Computed values

| Crystal | Case | Theory | Remark | Result |
|---|---|---|---|---|
| amorphous SiO2 with 4.1 OH per nm² | reaction O-[C5H15N2Si]* + MoCl5 → O-MoCl4* + [C5H15N2Si]Cl at a full inhibitor layer of tris(dimethylamino)(methyl)silane (bound by SiMe(NMe2)3 + H* → SiC5H15N2* + C2H7N; 1.4 per nm²), less one molecule per cell,, 1.45 nm² cell, gas at 10 Pa | transition-state theory on optB88-vdW//r2SCAN+rVV10 | not checked against measurements; one patch of a glass that a learned potential made; the slab has a lower form; with estimated vibrations | log10 of the net rate per site in s⁻¹ at 250 °C, ignoring competing reactions -17.4; log10 of the net rate per site in s⁻¹ at 400 °C, ignoring competing reactions -13.7; log10 of the net rate per site in s⁻¹ at 550 °C, ignoring competing reactions -11.4 |
| amorphous Al2O3 surface bearing 7.2 OH groups per nm² | reaction C3H9OSi* + H* → C3H10OSi at a full inhibitor layer of (dimethylamino)trimethylsilane (bound by SiMe3(NMe2) + H* → SiC3H9* + C2H7N; 2.7 per nm²), A = 1.11 nm² per cell | transition-state theory on HSE06-D3(BJ)//r2SCAN+rVV10 | r2SCAN+rVV10 missed its lab check on layers' densities and losses; one patch of a glass that a learned potential made; the slab has a lower form | log10 of the net rate per site in s⁻¹ at 150 °C, ignoring competing reactions 0.3; log10 of the net rate per site in s⁻¹ at 250 °C, ignoring competing reactions 3.9; log10 of the net rate per site in s⁻¹ at 350 °C, ignoring competing reactions 6.3; log10 of the net rate per site in s⁻¹ at 450 °C, ignoring competing reactions 8.0 |
| clean Cu(111) | reaction MoO2Br2 → MoO2Br* + Br*, A = 0.88 nm², P = 10 Pa | transition-state theory on r2SCAN+rVV10 | this method missed its lab check on sticking probabilities; a structure isn't fully relaxed; an unconfirmed saddle; the product can fall back, so it assumes a further step that takes 1 s; with estimated vibrations | log10 of the net rate per site in s⁻¹ at 150 °C, ignoring competing reactions 4.2; log10 of the net rate per site in s⁻¹ at 250 °C, ignoring competing reactions 4.0; log10 of the net rate per site in s⁻¹ at 350 °C, ignoring competing reactions 3.5; log10 of the net rate per site in s⁻¹ at 450 °C, ignoring competing reactions 1.5 |
| amorphous Si3N4 with 4.3 NH2 and 4.3 NH per nm² | reaction Mo(CO)6 → Mo(CO)5* + CO at a full inhibitor layer of acetic acid (bound by AcOH + NH2* → C2H3O2* + NH3; 4.3 per nm²), 1.16 nm² cell, gas at 10 Pa | transition-state theory on r2SCAN+rVV10 | not checked against measurements; its edge-sharing tetrahedra may be unusually reactive; one patch of a glass that a learned potential made; the slab has a lower form; with estimated vibrations | log10 of the net rate per site in s⁻¹ at 150 °C, ignoring competing reactions -16.7; log10 of the net rate per site in s⁻¹ at 250 °C, ignoring competing reactions -13.6; log10 of the net rate per site in s⁻¹ at 350 °C, ignoring competing reactions -11.4 |